LaNi$_{3}$Cu$_{2}$ (Cmmm) by MACE-MPA-0 (machine-learned potential) → lowest optical phonon at the zone centre (negative if imaginary) 78.22 cm⁻¹
MnP-type NiSi (Pnma), -1% uniaxial strain along [100] by DFT (r2SCAN) → lowest optical phonon at the zone centre (negative if imaginary) 158.2 cm⁻¹